Relaxed structures from a DFT study of Ru substituting for Ni at the (011) twin boundary in MnP-type NiSi

They can include metastable forms and reference structures, such as a clean host or a free molecule. Learned potentials proposed many of the starting structures, and made any amorphous part.

A slab (Ni79RuSi80), relaxed in r2SCAN with the first 24 atoms held:
160
Lattice="5.111 6.4961 0 -5.111 6.4961 0 0 0 40.47" pbc="T T F"
Si -0.293 2.347 19.711
Si 0.298 5.595 19.711
Si -0.293 8.843 19.711
Si 0.298 12.091 19.711
Si -2.95 4.055 20.719
Si 2.161 4.055 20.719
Si -2.156 7.303 20.719
Si 2.955 7.303 20.719
Ni 1.278 2.13 21.662
Ni -1.276 2.772 21.68
Ni -1.273 5.379 21.662
Ni 3.838 5.378 21.662
Ni -3.829 6.02 21.68
Ni 1.282 6.02 21.68
Ni 1.278 8.627 21.662
Ni -1.276 9.268 21.68
Si -0.399 0.802 22.62
Si 0.404 4.05 22.62
Si -0.399 7.298 22.62
Si 0.404 10.546 22.62
Si -2.842 5.568 23.636
Si 2.269 5.568 23.636
Si -2.263 8.816 23.636
Si 2.848 8.816 23.636
Si -2.957 5.714 6.501
Si 2.154 5.714 6.5
Si -2.151 8.962 6.502
Si 2.96 8.962 6.501
Ni 1.283 3.767 7.284
Ni -1.279 7.015 7.284
Ni 3.832 7.015 7.284
Ni 1.283 10.263 7.284
Ni -1.344 4.404 7.512
Ni -3.764 7.652 7.512
Ni 1.347 7.652 7.512
Ni -1.344 10.9 7.513
Si -0.348 2.466 8.21
Si 0.351 5.715 8.21
Si -0.347 8.963 8.21
Si 0.351 12.211 8.21
Si -2.886 4.228 9.26
Si 2.225 4.228 9.26
Si -2.221 7.476 9.259
Si 2.89 7.476 9.259
Ni 1.233 2.294 10.025
Ni -1.229 5.542 10.026
Ni 3.882 5.542 10.026
Ni 1.233 8.79 10.025
Ni -1.306 2.869 10.343
Ni -3.802 6.117 10.344
Ni 1.309 6.117 10.344
Ni -1.306 9.365 10.343
Si -0.356 0.932 11.128
Si 0.36 4.18 11.128
Si -0.356 7.428 11.128
Si 0.36 10.676 11.128
Si -2.197 5.819 12.092
Si 2.914 5.819 12.092
Si -2.909 9.067 12.092
Si 2.202 9.067 12.092
Ni -1.237 3.876 12.88
Ni -3.87 7.124 12.88
Ni 1.241 7.124 12.88
Ni -1.237 10.372 12.88
Ni 1.318 4.46 13.208
Ni -1.315 7.708 13.208
Ni 3.797 7.708 13.208
Ni 1.318 10.956 13.207
Si 0.365 2.516 13.997
Si -0.36 5.763 13.997
Si 0.365 9.012 13.997
Si -0.36 12.26 13.997
Si -2.194 4.121 14.961
Si 2.917 4.122 14.961
Si -2.913 7.369 14.961
Si 2.198 7.369 14.961
Ni -1.236 2.176 15.737
Ni -3.87 5.424 15.737
Ni 1.241 5.424 15.737
Ni -1.236 8.672 15.737
Ni 1.317 2.756 16.084
Ni -1.312 6.004 16.084
Ni 3.799 6.004 16.084
Ni 1.317 9.252 16.085
Si 0.369 0.809 16.876
Si -0.364 4.056 16.875
Si 0.368 7.305 16.876
Si -0.364 10.553 16.876
Si -2.904 5.649 17.824
Si 2.207 5.65 17.825
Si -2.203 8.898 17.824
Si 2.908 8.898 17.824
Ni 1.242 3.718 18.6
Ni -1.237 6.966 18.6
Ni 3.874 6.966 18.6
Ni 1.242 10.214 18.6
Ni -1.334 4.271 18.977
Ni -3.772 7.519 18.977
Ni 1.339 7.519 18.977
Ni -1.334 10.767 18.977
Ni -1.214 4.239 24.358
Ni -3.89 7.488 24.357
Ni 1.22 7.487 24.356
Ni -1.215 10.734 24.353
Ni 1.317 3.692 24.745
Ni -1.313 6.94 24.745
Ni 3.799 6.938 24.741
Ni 1.319 10.187 24.742
Si -0.342 2.369 25.518
Si 0.345 5.621 25.519
Si -0.341 8.868 25.516
Si 0.348 12.115 25.512
Si -2.183 4.02 26.465
Si 2.925 4.018 26.464
Si -2.922 7.267 26.468
Si 2.194 7.264 26.464
Ni 1.24 2.715 27.265
Ni -1.241 5.967 27.271
Ni 3.877 5.964 27.256
Ni 1.249 9.211 27.259
Ni -1.312 2.131 27.602
Ni -3.787 5.381 27.592
Ni 1.323 5.383 27.597
Ni -1.316 8.631 27.597
Si 0.352 0.821 28.384
Si -0.355 4.081 28.376
Si 0.361 7.328 28.377
Si -0.345 10.572 28.365
Si 2.942 5.684 29.346
Si -2.927 8.918 29.345
Si 2.209 8.935 29.343
Si -2.208 5.69 29.355
Ni 1.258 4.377 30.108
Ni -1.25 7.628 30.121
Ni 1.241 10.871 30.138
Ni 3.871 7.614 30.157
Ni -1.315 3.799 30.437
Ni 1.342 7.047 30.426
Ni -1.312 10.278 30.41
Ni -3.817 7.033 30.457
Si 0.342 2.489 31.228
Si -0.334 5.74 31.19
Si 0.355 8.974 31.202
Si -0.342 12.187 31.306
Si 2.221 4.006 32.217
Si -2.887 4.006 32.262
Si -2.217 7.239 32.251
Si 2.919 7.291 32.282
Ni 1.193 5.972 32.907
Ni -1.202 9.149 32.901
Ni -1.178 2.736 32.978
Ni -3.839 5.93 33.034
Ni 1.311 2.103 33.219
Ni -1.268 5.314 33.186
Ni 1.297 8.563 33.2
Ru 3.809 5.33 33.418
Si 0.456 4.072 33.95
Si -0.391 7.259 33.924
Si -0.346 0.834 33.964
Si 0.438 10.453 33.996

A slab (Ni79RuSi80), relaxed in r2SCAN with the first 24 atoms held:
160
Lattice="5.111 6.4961 0 -5.111 6.4961 0 0 0 40.47" pbc="T T F"
Si -0.293 2.347 19.711
Si 0.298 5.595 19.711
Si -0.293 8.843 19.711
Si 0.298 12.091 19.711
Si -2.95 4.055 20.719
Si 2.161 4.055 20.719
Si -2.156 7.303 20.719
Si 2.955 7.303 20.719
Ni 1.278 2.13 21.662
Ni -1.276 2.772 21.68
Ni -1.273 5.379 21.662
Ni 3.838 5.378 21.662
Ni -3.829 6.02 21.68
Ni 1.282 6.02 21.68
Ni 1.278 8.627 21.662
Ni -1.276 9.268 21.68
Si -0.399 0.802 22.62
Si 0.404 4.05 22.62
Si -0.399 7.298 22.62
Si 0.404 10.546 22.62
Si -2.842 5.568 23.636
Si 2.269 5.568 23.636
Si -2.263 8.816 23.636
Si 2.848 8.816 23.636
Si -2.956 5.697 6.502
Si 2.155 5.697 6.502
Si -2.151 8.945 6.503
Si 2.96 8.945 6.503
Ni 1.283 3.75 7.287
Ni -1.279 6.998 7.286
Ni 3.832 6.998 7.286
Ni 1.283 10.246 7.287
Ni -1.343 4.387 7.514
Ni -3.764 7.635 7.514
Ni 1.347 7.635 7.514
Ni -1.343 10.883 7.515
Si -0.347 2.45 8.211
Si 0.352 5.698 8.211
Si -0.347 8.946 8.211
Si 0.352 12.194 8.211
Si -2.886 4.213 9.261
Si 2.225 4.213 9.262
Si -2.221 7.461 9.261
Si 2.89 7.461 9.261
Ni 1.233 2.279 10.027
Ni -1.229 5.527 10.027
Ni 3.882 5.527 10.027
Ni 1.233 8.775 10.027
Ni -1.305 2.855 10.344
Ni -3.802 6.103 10.345
Ni 1.309 6.103 10.345
Ni -1.305 9.351 10.345
Si -0.355 0.918 11.129
Si 0.359 4.166 11.129
Si -0.355 7.414 11.129
Si 0.36 10.662 11.129
Si -2.198 5.808 12.093
Si 2.914 5.808 12.093
Si -2.909 9.056 12.093
Si 2.202 9.056 12.093
Ni -1.237 3.865 12.882
Ni -3.87 7.113 12.882
Ni 1.241 7.113 12.882
Ni -1.237 10.361 12.882
Ni 1.318 4.449 13.208
Ni -1.314 7.697 13.209
Ni 3.797 7.697 13.209
Ni 1.318 10.945 13.209
Si 0.365 2.505 13.998
Si -0.36 5.753 13.998
Si 0.365 9.001 13.998
Si -0.36 12.249 13.998
Si -2.194 4.115 14.962
Si 2.917 4.115 14.962
Si -2.912 7.362 14.962
Si 2.199 7.363 14.962
Ni -1.236 2.169 15.738
Ni -3.87 5.417 15.738
Ni 1.241 5.417 15.737
Ni -1.237 8.665 15.738
Ni 1.317 2.749 16.085
Ni -1.312 5.998 16.085
Ni 3.799 5.998 16.085
Ni 1.317 9.246 16.085
Si 0.368 0.803 16.876
Si -0.363 4.051 16.876
Si 0.368 7.299 16.876
Si -0.364 10.547 16.876
Si -2.904 5.648 17.825
Si 2.207 5.648 17.825
Si -2.203 8.896 17.825
Si 2.908 8.896 17.825
Ni 1.242 3.716 18.601
Ni -1.238 6.964 18.601
Ni 3.873 6.964 18.6
Ni 1.243 10.213 18.601
Ni -1.333 4.27 18.976
Ni -3.773 7.518 18.978
Ni 1.339 7.518 18.977
Ni -1.334 10.766 18.977
Ni -1.216 4.238 24.355
Ni -3.89 7.486 24.355
Ni 1.221 7.487 24.359
Ni -1.214 10.734 24.354
Ni 1.319 3.691 24.743
Ni -1.313 6.941 24.742
Ni 3.798 6.94 24.746
Ni 1.318 10.189 24.746
Si -0.339 2.371 25.512
Si 0.345 5.618 25.51
Si -0.337 8.865 25.517
Si 0.345 12.116 25.518
Si -2.189 4.011 26.465
Si 2.93 4.016 26.462
Si -2.915 7.264 26.465
Si 2.181 7.258 26.47
Ni 1.249 2.716 27.264
Ni -1.234 5.958 27.258
Ni 3.868 5.962 27.268
Ni 1.24 9.203 27.278
Ni -1.321 2.124 27.584
Ni -3.786 5.379 27.594
Ni 1.317 5.371 27.587
Ni -1.306 8.623 27.597
Si 0.36 0.828 28.358
Si -0.361 4.068 28.366
Si 0.347 7.305 28.399
Si -0.355 10.573 28.377
Si -2.165 5.688 29.35
Si 2.905 5.669 29.344
Si -2.9 8.916 29.34
Si 2.202 8.923 29.348
Ni 1.236 4.349 30.098
Ni 3.867 7.612 30.096
Ni 1.262 10.872 30.099
Ni -1.238 7.616 30.174
Ni -1.309 3.801 30.438
Ni -3.785 7.033 30.407
Ni -1.325 10.285 30.442
Ni 1.322 7.031 30.455
Si 0.327 2.461 31.198
Si 0.356 8.99 31.211
Si -0.327 12.223 31.184
Si -0.297 5.708 31.314
Si -2.902 3.999 32.233
Si 2.911 7.254 32.246
Si 2.184 3.963 32.253
Si -2.239 7.236 32.257
Ni -3.912 5.927 32.926
Ni -1.222 9.182 32.932
Ni -1.232 2.666 32.971
Ni 1.24 2.011 33.188
Ni 3.857 5.279 33.155
Ru 1.208 5.931 33.162
Ni 1.289 8.626 33.205
Ni -1.385 5.311 33.265
Si 0.338 3.94 33.931
Si -0.443 7.333 33.948
Si -0.427 0.702 33.968
Si 0.4 10.527 33.963
